{"compound": "low cristobalite (SiO₂)", "method": "PET-MAD-S 1.6 (machine-learned potential)", "energy relative to the C2/c structure [meV/atom]": -8.93}